Relaxed structures from a DFT study of CHC(O)CHC(O)O adsorbed on Rh(100)

They can include metastable forms and reference structures, such as a clean host or a free molecule. Learned potentials proposed many of the starting structures, and made any amorphous part.

A slab (C4H2O3Rh80), relaxed in rev-vdW-DF2 with the first 48 atoms held:
89
Lattice="10.7803 0 0 0 10.7803 0 0 0 25" pbc="T T F"
Rh 0 0 6
Rh 2.695 0 6
Rh 5.39 0 6
Rh 8.085 0 6
Rh 0 2.695 6
Rh 2.695 2.695 6
Rh 5.39 2.695 6
Rh 8.085 2.695 6
Rh 0 5.39 6
Rh 2.695 5.39 6
Rh 5.39 5.39 6
Rh 8.085 5.39 6
Rh 0 8.085 6
Rh 2.695 8.085 6
Rh 5.39 8.085 6
Rh 8.085 8.085 6
Rh 1.347 1.347 7.906
Rh 4.043 1.347 7.906
Rh 6.738 1.347 7.906
Rh 9.433 1.347 7.906
Rh 1.347 4.043 7.906
Rh 4.043 4.043 7.906
Rh 6.738 4.043 7.906
Rh 9.433 4.043 7.906
Rh 1.347 6.738 7.906
Rh 4.043 6.738 7.906
Rh 6.738 6.738 7.906
Rh 9.433 6.738 7.906
Rh 1.347 9.433 7.906
Rh 4.043 9.433 7.906
Rh 6.738 9.433 7.906
Rh 9.433 9.433 7.906
Rh 0 0 9.811
Rh 2.695 0 9.811
Rh 5.39 0 9.811
Rh 8.085 0 9.811
Rh 0 2.695 9.811
Rh 2.695 2.695 9.811
Rh 5.39 2.695 9.811
Rh 8.085 2.695 9.811
Rh 0 5.39 9.811
Rh 2.695 5.39 9.811
Rh 5.39 5.39 9.811
Rh 8.085 5.39 9.811
Rh 0 8.085 9.811
Rh 2.695 8.085 9.811
Rh 5.39 8.085 9.811
Rh 8.085 8.085 9.811
Rh 4.06 1.347 11.74
Rh 6.753 1.349 11.745
Rh 1.352 1.35 11.711
Rh 9.438 1.352 11.718
Rh 1.344 4.047 11.71
Rh 4.051 4.036 11.736
Rh 9.412 4.024 11.743
Rh 1.345 6.736 11.715
Rh 4.05 6.748 11.741
Rh 6.727 6.746 11.749
Rh 9.437 6.728 11.713
Rh 1.341 9.428 11.717
Rh 4.048 9.427 11.738
Rh 6.734 9.434 11.728
Rh 9.414 9.449 11.744
Rh 6.729 4.033 11.754
Rh 0.026 0.002 13.541
Rh 2.672 0.001 13.535
Rh 0.022 2.696 13.543
Rh 2.667 2.699 13.543
Rh 2.68 5.391 13.547
Rh 10.779 5.393 13.549
Rh 2.661 8.08 13.548
Rh 10.779 8.074 13.541
Rh 5.335 0.001 13.599
Rh 5.325 2.737 13.643
Rh 8.137 2.731 13.609
Rh 5.382 5.394 13.552
Rh 8.092 5.403 13.553
Rh 8.078 8.07 13.613
Rh 5.338 8.051 13.666
Rh 8.167 10.711 13.736
C 7.683 9.323 15.128
O 7.654 1.377 15.227
C 6.352 1.325 15.53
C 6.254 9.511 15.498
C 5.667 0.043 15.709
O 5.707 2.422 15.694
O 5.523 8.444 15.7
H 8.378 9.232 15.981
H 4.708 0.084 16.233

A slab (C4H2O3Rh80), relaxed in rev-vdW-DF2 with the first 48 atoms held:
89
Lattice="10.7803 0 0 0 10.7803 0 0 0 25" pbc="T T F"
Rh 0 0 6
Rh 2.695 0 6
Rh 5.39 0 6
Rh 8.085 0 6
Rh 0 2.695 6
Rh 2.695 2.695 6
Rh 5.39 2.695 6
Rh 8.085 2.695 6
Rh 0 5.39 6
Rh 2.695 5.39 6
Rh 5.39 5.39 6
Rh 8.085 5.39 6
Rh 0 8.085 6
Rh 2.695 8.085 6
Rh 5.39 8.085 6
Rh 8.085 8.085 6
Rh 1.347 1.347 7.906
Rh 4.043 1.347 7.906
Rh 6.738 1.347 7.906
Rh 9.433 1.347 7.906
Rh 1.347 4.043 7.906
Rh 4.043 4.043 7.906
Rh 6.738 4.043 7.906
Rh 9.433 4.043 7.906
Rh 1.347 6.738 7.906
Rh 4.043 6.738 7.906
Rh 6.738 6.738 7.906
Rh 9.433 6.738 7.906
Rh 1.347 9.433 7.906
Rh 4.043 9.433 7.906
Rh 6.738 9.433 7.906
Rh 9.433 9.433 7.906
Rh 0 0 9.811
Rh 2.695 0 9.811
Rh 5.39 0 9.811
Rh 8.085 0 9.811
Rh 0 2.695 9.811
Rh 2.695 2.695 9.811
Rh 5.39 2.695 9.811
Rh 8.085 2.695 9.811
Rh 0 5.39 9.811
Rh 2.695 5.39 9.811
Rh 5.39 5.39 9.811
Rh 8.085 5.39 9.811
Rh 0 8.085 9.811
Rh 2.695 8.085 9.811
Rh 5.39 8.085 9.811
Rh 8.085 8.085 9.811
Rh 9.449 1.33 11.704
Rh 6.734 1.352 11.712
Rh 1.35 4.044 11.733
Rh 4.052 4.037 11.733
Rh 9.439 4.045 11.73
Rh 6.736 4.056 11.732
Rh 1.322 6.72 11.747
Rh 4.034 6.75 11.717
Rh 6.742 6.745 11.735
Rh 1.353 9.436 11.729
Rh 4.042 9.446 11.726
Rh 6.732 9.442 11.734
Rh 9.444 9.417 11.713
Rh 1.344 1.359 11.752
Rh 4.06 1.355 11.759
Rh 9.423 6.722 11.751
Rh 2.701 5.4 13.548
Rh 5.359 5.433 13.538
Rh 8.086 8.105 13.547
Rh 10.774 10.76 13.548
Rh 0.038 2.646 13.613
Rh 8.127 2.639 13.56
Rh 2.693 2.699 13.552
Rh 5.35 2.762 13.636
Rh 0.011 5.413 13.64
Rh 8.025 5.439 13.613
Rh 2.7 8.093 13.552
Rh 5.379 8.111 13.55
Rh 10.776 8.096 13.554
Rh 2.716 10.775 13.561
Rh 8.082 10.763 13.618
Rh 5.443 0.053 13.694
C 6.836 0.56 15.123
O 10.253 3.944 15.246
C 7.041 2.014 15.454
C 8.929 3.839 15.49
O 5.987 2.784 15.585
O 8.22 4.902 15.612
C 8.418 2.471 15.656
H 9.157 1.715 15.936
H 6.793 10.644 15.982

A slab (C4H2O3Rh80), relaxed in rev-vdW-DF2 with the first 48 atoms held:
89
Lattice="10.7803 0 0 0 10.7803 0 0 0 25" pbc="T T F"
Rh 0 0 6
Rh 2.695 0 6
Rh 5.39 0 6
Rh 8.085 0 6
Rh 0 2.695 6
Rh 2.695 2.695 6
Rh 5.39 2.695 6
Rh 8.085 2.695 6
Rh 0 5.39 6
Rh 2.695 5.39 6
Rh 5.39 5.39 6
Rh 8.085 5.39 6
Rh 0 8.085 6
Rh 2.695 8.085 6
Rh 5.39 8.085 6
Rh 8.085 8.085 6
Rh 1.347 1.347 7.906
Rh 4.043 1.347 7.906
Rh 6.738 1.347 7.906
Rh 9.433 1.347 7.906
Rh 1.347 4.043 7.906
Rh 4.043 4.043 7.906
Rh 6.738 4.043 7.906
Rh 9.433 4.043 7.906
Rh 1.347 6.738 7.906
Rh 4.043 6.738 7.906
Rh 6.738 6.738 7.906
Rh 9.433 6.738 7.906
Rh 1.347 9.433 7.906
Rh 4.043 9.433 7.906
Rh 6.738 9.433 7.906
Rh 9.433 9.433 7.906
Rh 0 0 9.811
Rh 2.695 0 9.811
Rh 5.39 0 9.811
Rh 8.085 0 9.811
Rh 0 2.695 9.811
Rh 2.695 2.695 9.811
Rh 5.39 2.695 9.811
Rh 8.085 2.695 9.811
Rh 0 5.39 9.811
Rh 2.695 5.39 9.811
Rh 5.39 5.39 9.811
Rh 8.085 5.39 9.811
Rh 0 8.085 9.811
Rh 2.695 8.085 9.811
Rh 5.39 8.085 9.811
Rh 8.085 8.085 9.811
Rh 6.722 1.333 11.749
Rh 9.434 1.347 11.722
Rh 4.041 1.357 11.748
Rh 1.345 4.032 11.717
Rh 6.729 4.049 11.743
Rh 9.433 4.038 11.721
Rh 1.34 6.733 11.716
Rh 4.052 6.734 11.727
Rh 6.743 6.73 11.737
Rh 9.433 6.736 11.727
Rh 4.03 9.439 11.731
Rh 6.726 9.432 11.728
Rh 9.431 9.436 11.721
Rh 1.343 9.452 11.725
Rh 1.369 1.335 11.755
Rh 4.053 4.059 11.757
Rh 0.006 5.384 13.543
Rh 8.097 8.089 13.543
Rh 10.769 8.086 13.542
Rh 0.001 2.701 13.553
Rh 2.686 2.727 13.558
Rh 5.4 2.692 13.554
Rh 8.095 2.692 13.552
Rh 2.702 5.413 13.647
Rh 8.113 5.384 13.55
Rh 2.661 8.056 13.579
Rh 5.404 8.122 13.604
Rh 2.648 10.774 13.633
Rh 5.443 10.773 13.623
Rh 8.101 10.777 13.551
Rh 10.768 10.778 13.556
Rh 5.437 5.362 13.656
C 3.092 6.786 15.095
O 4.114 10.552 15.23
C 4.519 6.984 15.463
O 5.277 5.921 15.622
C 5.039 8.323 15.676
H 2.373 6.765 15.932
C 4.052 9.43 16.001
H 5.997 8.398 16.209
O 3.275 9.347 16.926
